[HSE] wurtzite AlN (P63mc), Ga on Al's site next to a vacancy of Al, charge -2, spin 1/2, about Cs symmetry, nucleus: Al with 4 N at 1.86 to 1.90 Å, 1.86 Å from the atom with the most spin, mean of 2 alike (remark: the isotropic part lacks core polarization): isotropic ²⁷Al hyperfine coupling a = -29.1 MHz, axial ²⁷Al hyperfine coupling b (A∥ = a + 2b) = 1.29 MHz
[PBEsol on HSE06 geometries] alpha-Al2O3 (R-3c), F_O–Ca_Al center, charge +1, spin 1/2, about C1 symmetry, nucleus: Al with 6 O at 1.83 to 1.98 Å, 3.28 Å from the atom with the most spin (remark: the isotropic part lacks core polarization): isotropic ²⁷Al hyperfine coupling a = -9.04 MHz, axial ²⁷Al hyperfine coupling b (A∥ = a + 2b) = 0.78 MHz